First-principles data

reaction SiCl* → Cl* + Si* on Si-terminated HfSi(210) (axes b < c < a)
functional: RPBE//rev-vdW-DF2
activation barrier relative to the adsorbed reactant: 0.18 eV

rhodium (Rh) (Fm-3m, cubic), P interstitial defect (Pᵢ), in 1 bar PH₃ + 1 bar H₂, provided no compound precipitates
functional: RPBE on rescaled r²SCAN geometries
remark: not checked against measurements
log10 of the phosphorus solubility (atoms per host atom) at 100 °C: -7.9
log10 of the phosphorus solubility (atoms per host atom) at 400 °C: -4.2
log10 of the phosphorus solubility (atoms per host atom) at 800 °C: -2.4

the gas-phase ion-pair formation e⁻ + HfI(NMe2)2 → Hf(NMe2)2⁺ + I⁻ + e⁻
functional: r²SCAN-D4//ωB97X-D3(BJ)
remark: not checked against measurements
reaction threshold energy from thermochemistry at 0 K: 6.56 eV

O_i near the a-SiO₂/a-InGaZnO₄ interface, within amorphous SiO₂, 1.6 Å off interface 2, attached to 2 O in charge state q = +2, to 2 Si in charge state q = -2
functional: HSE06
remark: one site in one model; its depth differs with its charge; this method missed its lab check
a_iso (17O, atom with the most spin, q = +1): -48.9 MHz

non-crystalline Al₂O₃ with 7.2 surface OH groups per square nanometer, reaction O-H* + MoCp2H2 → O-MoH2(C5H5)* + CpH (MoCp2H2 = bis(cyclopentadienyl)dihydridomolybdenum) at a full inhibitor layer of acetic acid (bound by AcOH + OH* → C2H3O2* + H2O; 5.4 per nm²), simulation cell cross-section 1.11 nm²
functional: r²SCAN+rVV10
remark: not checked against measurements; one patch of a glass that a learned potential made; the reference layer relaxed to a lower form; the slab has a lower form
apparent activation energy relative to the separated reactants: 3.57 eV
ΔE‡ (from the adsorbed state): 4.21 eV
ΔE_TS = E_TS(with inhibitor) − E_TS(without inhibitor), best site on each surface: 2.96 eV
ΔE_rxn (separated reactants → adsorbed products): 2.26 eV
E(separated products) − E(separated reactants): 2.92 eV

clean Ge(001)-2×1, with its top layer of Si, reaction SiHCl3(g) → SiHCl2* + Cl* (dissociative adsorption; the two halves go to facing atoms of two dimer rows) at whichever two nearby dimer atoms give the lowest path (bare Si and bare Si), 2.56 nm² cell
functional: rev-vdW-DF2//r²SCAN+rVV10
remark: not checked against measurements
pre-reaction adsorption energy, negative when bound: -0.42 eV
ΔE_rxn from the separated reactants to the product: -1.67 eV
reaction energy at the most stable site found, from separated reactants to product: -2.20 eV

non-crystalline SiO₂ with 4.1 surface OH groups per square nanometer, reaction O-H* + RuCpEt(CO)2 → O-Ru(C5H5)(CO)2* + C2H6 (RuCpEt(CO)2 = dicarbonyl(cyclopentadienyl)(ethyl)ruthenium) at a full inhibitor layer of (dimethylamino)trimethylsilane (bound by SiMe3(NMe2) + H* → SiC3H9* + C2H7N; 2.8 per nm²), less one molecule per cell,, simulation cell cross-section 1.45 nm²
functional: optB88-vdW//r²SCAN+rVV10
remark: not checked against measurements; one patch of a glass that a learned potential made; the slab has a lower form
ΔE_rxn (separated reactants → adsorbed products): -0.46 eV
E(separated products) − E(separated reactants): -0.52 eV

H-passivated GaN(0001), except at the reaction site, reaction CH3* + H* → CH4(g) (recombinative desorption) at two neighbouring top atoms (Al-CH3 and Ga-H), 3/4 ML H, 1.05 nm² supercell
functional: transition-state theory on RPBE//r²SCAN+rVV10
remark: r2SCAN+rVV10 missed its lab check on barriers
log10 of the rate coefficient for crossing the barrier, in s⁻¹, at 700 °C: 2.5
log10 of the rate coefficient for crossing the barrier, in s⁻¹, at 900 °C: 4.3
log10 of the rate coefficient for crossing the barrier, in s⁻¹, at 1100 °C: 5.6

3C-silicon carbide, Zr replacing C (Zr_C), uncharged, Zr shifted off its lattice site, akin to an interstitial next to a vacancy, 1E20 defects per cm³
functional: HSE06 (partly with r²SCAN force constants) + T-matrix and Boltzmann transport
remark: the same calculation in r2SCAN missed its lab check; may not be converged in the phonon mesh; from a small supercell, whose images affect the defect strongly
reduction in lattice thermal conductivity at 300 K: 72 %
1/κ_defective − 1/κ_pristine at 300 K: 4.7 m K/kW

fourth transition state in the aqueous cleavage of the Si-O bond of Si(OSiH3)2(NH2)-OSiH3 (a cluster model of silicon oxynitride) by HF, 3 further explicit waters, etchant at 1 mol/L, associative path; at this point: Si-O breaks
functional: B3LYP-D4/C-PCM
remark: the vibrations don't confirm a saddle
Si–O distance to the leaving group: 2.816 Å
magnitude of the imaginary vibrational frequency: 27 cm⁻¹

cyclo[C(CH₂CH₃)CH₂CH₂CH₂CH₂]* + * → cyclo[C(CH₂CH₃)CH₂CH₂CH₂CH]* + H* over Ir(111)
functional: RPBE//rev-vdW-DF2
activation barrier relative to the adsorbed reactant: 0.56 eV

neutral Ar atom interacting with a neutral Se atom in vacuum, state: lowest found, energy reference: free atoms
functional: scalar-relativistic MP2
remark: not checked against measurements
energy relative to the separated atoms at R = 0.4 Å: 2214.8 eV
energy relative to the separated atoms at R = 0.45 Å: 1631.7 eV
energy relative to the separated atoms at R = 0.5 Å: 1186.8 eV
energy relative to the separated atoms at R = 0.6 Å: 656.5 eV
energy relative to the separated atoms at R = 0.7 Å: 398.8 eV
energy relative to the separated atoms at R = 0.8 Å: 258.9 eV

o-Hf₀.₅Zr₀.₅O₂(100) on a-SiO₂, Zr atom (bonded to 6 O at 2.01 to 2.53 Å; 2.0 Å from the defect's centre; 3.7 Å into the orthorhombic Hf0.5Zr0.5O2 from the interface) at an O vacancy (charge 0; 3.0 Å into the orthorhombic Hf0.5Zr0.5O2 from the interface) in a stack
functional: PBEsol ΔSCF on HSE06 geometries
remark: atoms' shifts narrowly missed their lab check; one small model of the interface; the alloy is an ordered stand-in
defect-induced shift in the Zr 3d binding energy of the same atom: -0.96 eV
Zr 3d ΔBE, initial-state part (with defect minus without, same atom): -0.31 eV
screening part of the defect-induced Zr 3d core-level shift (same atom, with vs. without the defect): -0.65 eV

PtAl (P2₁3, cubic)
functional: r²SCAN + defect scattering theory
remark: not checked against measurements; this defect holds the excess only below a site fraction of about 3e-06 at 400 °C; only the initial slope, as a whole at.% may add far less; spin-orbit coupling would change it
vacancy resistivity per at.% of Al in excess of stoichiometry, dilute limit, for vacant Pt sites: 80.8 μΩ cm

AlH₂Cl adspecies on the Al termination of RuAl(100)
functional: RPBE//rev-vdW-DF2
remark: the same calculation in rev-vdW-DF2 missed its lab check
adsorption energy E_ads (negative = bound): -1.94 eV
formation energy (reference species: Al(s), HCl(g), H₂(g)): -2.14 eV

dissociation of adsorbed CHC to adsorbed CH and C on the Mo(110) surface with atomic oxygen preadsorbed at a coverage of 6.2 nm⁻², cell cross-section 1.12 nm^2
functional: RPBE//rev-vdW-DF2
remark: the layer rearranges into a higher form than its reference, and a lower one may exist
E_a,rev (from separately adsorbed products): 1.60 eV